Simulation summary

Compound	Space group	Case	Method	Remark	Adsorption energy of CH3 by BEEF-vdW [eV]
LiPdSn2	R3m, no. 160	(0001) slab	BEEF-vdW, on RPBE's structures	relaxed again to a volume 8% larger than its try's	0.59